We ran HSE06 on iron trifluoride in Pm-3m (spins up-down-up-down) (remark: doubtful) and found that its calculated E_gap is 3.8 eV. When RbCrSe2O8 in P-3 is calculated with GGA-PBEsol, the largest on-site spin moment is 2.710 μB. We ran GGA-PBEsol on La3YSc2O6 in C2/m and found that its density of states N(E) averaged over approximately EF ± 0.4 eV is 0.335 states/eV per atom. When LaFe2Ge in P63/mmc is calculated with GGA-PBEsol, the min. optical phonon freq. at Γ (imag. as negative) is 39.71 cm⁻¹. We ran LDA on AlGaNb2O8 in Cm and found that its calculated Eg^dir is 3.759 eV. When BiPSe3 in P21/m is calculated with PET-MAD-S 1.6 (machine-learned potential) (remark: doubtful: it relaxed to a cell whose proportions differ from the given one's by over 8%), the min. optical phonon freq. at Γ (imag. as negative) is -140.4 cm⁻¹. We ran r²SCAN+D3(BJ) on hexagonal Sb2Te (+4.5% shear strain between [11-20] and [1-100]) and found that its calculated E_gap is 0.0 eV. We ran r²SCAN on NiPd4Se in C2/m and found that its avg. NN distance at the Ni site (14 neighbors) is 2.871 Å.